Computed values

| Compound | System | Method | Remark | Segregation energy at the most favorable segregation site, referenced to the lowest-energy bulk W site (negative means segregation is favorable) [eV] |
|---|---|---|---|---|
| P impurity in a Σ7 [-111](321) symmetric tilt boundary of BCC W | 1.06 solute atoms/nm² | r2SCAN | this method missed its lab check | -2.62 |